hydroxylated m-ZrO2(-111) with 4.5 bridging OH/nm², band of the Zr-O stretch of OH bonded to Zr (one mode per cell) at the reacting site after the step O-HfCl3* + H2O → O-HfCl2(OH)* + HCl (earlier: HfCl4 binds at O-H and loses Cl as HCl), simulation cell of 1.3 nm² | r2SCAN+rVV10 (remark: not checked against measurements; the product may have lower forms; less sure, as it couples to atoms that were held) | infrared intensity (per cell, field normal to the surface): 8.3 km/mol
BaTiO3–BaZrO3 perovskite superlattice with (111) orientation, 2/2 cation-layer stacking, stress-free R-3m structure, a_pc ≤ b_pc ≤ c_pc, monodomain, fixed strain, T = 0 K | LDA (remark: the same calculation in r2SCAN+rVV10 missed its lab check; functionals disagree on whether it's polar) | lowest principal static permittivity: 125 | middle principal static permittivity: 520 | highest principal static permittivity: 520
beta-gallia, Hf_Ga-Vac_Ga pair, charge -1, spin 1/2, on the Ga site with 4 O at a mean 1.84 Å and the Ga site with 4 O at a mean 1.84 Å, about Cs symmetry, nucleus: Ga with 4 O at 1.83 to 1.86 Å, 3.27 Å from the atom with the most spin, mean of 2 alike | HSE06 (remark: this charge is never the stable one; the isotropic part lacks core polarization) | principal ⁶⁹Ga hyperfine value (smallest in size): -2.71 MHz | principal ⁶⁹Ga hyperfine value (middle in size): -3.79 MHz | principal ⁶⁹Ga hyperfine value (largest in size): -4.04 MHz
AlN(0001), with NH2 on three in four of the top Al atoms and NH3 on the rest, then modified (NH2 replaced by F: 1.0 per nm²), recoil ejection of AlF from the surface, kick along the outward normal to the group AlF as a whole, which has 3 Al-N bonds to the surface and whose Al lies 2.52 Å below the highest atom, 1.00 nm² cell at 0 K | r2SCAN molecular dynamics (remark: not checked against measurements; may be off, as the trajectory didn't conserve energy well) | outward kinetic energy left to the AlF(NH2)2 once it has escaped (estimated after a recoil of 15.69 eV): 0.87 eV
a-InGaZnO (In:Ga:Zn = 2:1:3), O atom (neighbours Zn at 1.92 Å (which has 4 O), Zn at 1.93 Å (4 O), In at 2.08 Å (5 O); 2.77 Å from the defect) at an O vacancy holding one H (charge -1; as H on metal; the missing O was bonded to 3 In and 1 Zn; nearest metals In at 2.0 Å, In at 2.1 Å, Zn at 2.4 Å, Zn at 3.2 Å and Zn at 3.2 Å) | r²SCAN (remark: such values missed their lab check; a learned potential made the glass; it may ionize in a larger cell; metals trap two of the electrons, and in HSE06 such forms are almost never as stable as charge +1; includes a lasting rearrangement of the glass) | quadrupole coupling C_Q of ¹⁷O: 3.99 MHz | field-gradient asymmetry η: 0.77
orthorhombic dinickel silicide (Pnma), K_Si, rich limits from the elemental reference phases or the onset of spontaneous vacancy formation, neglecting secondary compound phases | RPBE on r2SCAN geometries (remark: not checked against measurements) | solution energy (Ni-rich, K from bulk K): 4.39 eV | solution energy (Si-rich, K from bulk K): 5.93 eV
monoclinic indium gallium zinc oxide (P2/m), Mg_Zn-Vac_In pair, ordered cation arrangement, at the In site with 6 O nearest neighbours, mean distance 2.19 Å, net magnetization 2 μB in charge state -1 and 1 μB in charge state -2 | r2SCAN + one-dimensional multiphonon theory with HSE06 coupling (remark: the same atoms are lower as another defect; from an extrapolated curve; such values missed their lab check badly, and real capture can be far faster) | direct multiphonon capture cross-section at 300 K (electron capture at charge -1): 1.1e-20 cm²
amorphous oxide of Ga and Zn in the atomic ratio 2:1, O atom (bonded to 3 Ga and 1 Zn at 1.86 to 2.17 Å), quenched structure 6, no defects | r2SCAN with semicore states (remark: such values missed their lab check; a learned potential made the glass) | quadrupole coupling C_Q of ¹⁷O: -2.02 MHz
IrAl (Pm-3m), He trapped at a vacancy of Al, He next to 8 Ir and 6 Al | r2SCAN+rVV10 on rescaled r2SCAN geometries (remark: not checked against measurements; the real crystal is probably full of vacancies, unlike this ideal one) | binding energy of interstitial He to the vacancy (positive if they attract, without zero-point energy): 4.33 eV | binding energy of interstitial He to the vacancy (positive if they attract, with zero-point energy from r2SCAN): 4.37 eV
splitting of surface-bound WO2Cl2 into adsorbed WOCl2 and one oxygen adatom on the silicon-terminated (112) face of tetragonal WSi2 precovered with 8.0 chlorine atoms per square nanometer, A = 1.24 nm² | harmonic transition-state theory on r2SCAN+rVV10//rev-vdW-DF2 (remark: the same calculation in rev-vdW-DF2 missed its lab check on clean surfaces' barriers; the layer has a lower arrangement that the search missed; the surface itself rearranges; the layer rearranges into a higher form than its reference, and a lower one may exist; may include a further rebuilding of the surface; may be too fast, as any rise to the separated fragments isn't counted) | log10 of the reaction probability per collision from the gas (300 °C, if the layer doesn't block it): -3.8
CuCl(110) slab, reaction Cu(N2H4)* + Cl* → Cu vacancy + CuCl(N2H4)(g) at a top Cu atom (originally bonded to 3 Cl), cell area 1.60 nm² | r2SCAN+rVV10 (remark: not checked against measurements; the whole slab distorted, so it may not be the real surface) | desorption energy of the etch product: 2.04 eV
a-Si4O5N2, reaction Si-O + H2 → Si-H + H-O of one molecule with one Si-O bond, at one 1.65 Å bond selected for low transition-state and product energies, attacked Si coordinated by 2 O and 2 N, leaving O by 2 Si, Si–O–Si angle 91° | r2SCAN+rVV10 (remark: this method missed its lab check on reaction energies; a learned potential made the glass) | reaction energy (from the free gas and the empty glass, negative if favourable): -0.19 eV
aqueous complex formation ([Zn(C2H8N2)2(H2O)2]^2+ + C2H8N2 = [Zn(C2H8N2)3]^2+ + 2 H2O), ligand, in any protonation state: ethylenediamine | ωB97M-V/SMD//B3LYP-D4 with no outer waters (remark: this method missed its lab check; the method's mean absolute error on like measurements is 9.3 log units) | log10 of the binding constant at 25 °C: 7.7 | standard Gibbs energy of reaction at 25 °C: -43.9 kJ/mol
silver at a Σ5 (001) twist boundary in body-centered cubic molybdenum, substitutional (Mo replaced), solute loading 1.01 atoms per nm² | r²SCAN | shortest Ag-Mo distance: 2.58 Å | Bader charge of the Ag solute: -0.66 e | expansion normal to the boundary, relative to the clean one: 0.02 Å
tetragonal niobium trialuminide (I4/mmm), D022, uniaxial [001] tension under a fixed hydrostatic pressure of 4 GPa, all other stress components relaxed, stress and strain taken as increments from the hydrostatic state | PBEsol (remark: past the first instability in r2SCAN) | true tensile stress (at 32.5% tensile strain): 34.9 GPa
a-InGaZnO (In:Ga:Zn = 3:2:1), O atom (bonded to 3 Ga and 1 Zn at 1.89 to 2.35 Å), quenched structure 4, no defects | LAK on r2SCAN geometries (remark: such values missed their lab check; a learned potential made the glass) | quadrupole coupling C_Q of ¹⁷O: 4.08 MHz